Calculated properties

According to HSE06+BSE, Pb1 Te1 (No. 194) (+2% uniaxial strain along [0001]) has a median energy of the optical transitions of 2.393 eV.